Computed values

PBEsol predicts that the (112) face of technetium silicide Tc5Si3 in #140 has a specific surface energy of 2.5 J/m².
r2SCAN+rVV10 predicts that the (201) face of Ba-Au-Bi compound BaAu2Bi4 in #136 has a specific surface energy of 0.6 J/m².
r2SCAN gives the (001) face of Mn-Ir-Ga compound MnIr4Ga3 in #47 a specific surface energy of 1.6 J/m².
r2SCAN gives Ba3O2Br (01-13) in #164 a specific surface energy of 0.3 J/m².
r2SCAN predicts that the (10-1) surface of Tl2ZrTe3 in P21/m has a specific surface energy of 0.1 J/m².
r2SCAN+rVV10 predicts that Cu2HgGeTe2S2 (111) in #5 has a specific surface energy of 0.5 J/m².
r2SCAN gives the (310) surface of Ag3Au7 in C2/m a specific surface energy of 1.0 J/m².
r2SCAN gives Ag16Cu8PtO4(PO4)7 (10-1) in #1 (remark: may be polar) a specific surface energy of 0.5 J/m².
Experimentally, CaCO3 (R-3c) has a surface energy of 0.23 J/m² (experimental). r2SCAN gives the (-111) surface of CaCO3 in P-1 a specific surface energy of 0.4 J/m².
r2SCAN predicts that the (201) face of Mn-Cu-Ga compound MnCu12Ga3 in #123 has a specific surface energy of 1.6 J/m².
r2SCAN predicts that the (110) face of Tb-Ti-Al compound Tb2TiAl9 in #123 has a specific surface energy of 1.3 J/m².
r2SCAN gives the (110) face of praseodymium nickel silicide Pr3Ni6Si2 in #229 (spin-unpolarized) a specific surface energy of 1.3 J/m².
r2SCAN predicts that the (120) face of barium lanthanum aluminum oxide BaLaAlO4 in #19 has a specific surface energy of 1.1 J/m².
r2SCAN gives the (331) face of scandium rhodium telluride ScRhTe in #216 (remark: may be polar) a specific surface energy of 1.3 J/m².
r2SCAN predicts that NiGa7(BF4)8 (010) in #1 has a specific surface energy of 0.1 J/m².
r2SCAN predicts that the (010) surface of SrNb2O6 in Pnma has a specific surface energy of 0.9 J/m².
r2SCAN predicts that Be8HgCd7Ge16P32 (103) in #82 (remark: may be polar) has a specific surface energy of 0.9 J/m².
r2SCAN+rVV10 gives the (221) surface of Pd4Cu3Sb in Pmma a specific surface energy of 1.6 J/m².
r2SCAN gives the (100) face of lanthanum cobalt silicide La3Co4Si4 in #217 a specific surface energy of 1.6 J/m².
r2SCAN+rVV10 gives the (20-1) face of Y-Pd-Ga compound Y3Pd4Ga7 in #12 a specific surface energy of 1.4 J/m².
r2SCAN+rVV10 gives the (121) surface of orthorhombic CaZrO3 in Pnma a specific surface energy of 1.6 J/m².
r2SCAN predicts that the (110) face of indium bismuth phosphide In2BiP in #122 has a specific surface energy of 0.5 J/m².
r2SCAN gives the (11-1) surface of Sr3MgZr4(AsO4)8 in Cm (remark: perhaps lowered by a distortion) a specific surface energy of 0.9 J/m².
r2SCAN+rVV10 gives Sb3Te (111) in #63 (remark: perhaps lowered by a distortion) a specific surface energy of 0.4 J/m².
r2SCAN gives the (110) surface of Zr3Sn4Sb2 in C2 a specific surface energy of 1.0 J/m².
r2SCAN gives the (103) face of lead yttrium oxide PbY2O2 in #139 a specific surface energy of 0.8 J/m².
r2SCAN gives the (0001) surface of Sc3ZnGa2 in P-3m1 a specific surface energy of 1.4 J/m².
r2SCAN predicts that the (10-1) face of calcium molybdenum oxide Ca3MoO6 in #14 has a specific surface energy of 1.0 J/m².
r2SCAN predicts that the (110) surface of Nb2OF5 in I4/mmm has a specific surface energy of 0.6 J/m².
r2SCAN+rVV10 gives the (100) surface of Y12Sn5S28 in P1 a specific surface energy of 0.7 J/m².
r2SCAN predicts that the (10-11) face of barium niobium oxide Ba3Nb2O8 in #148 has a specific surface energy of 0.6 J/m².
r2SCAN predicts that the (123) face of Fe-Al compound Fe5Al6 in #71 has a specific surface energy of 1.7 J/m².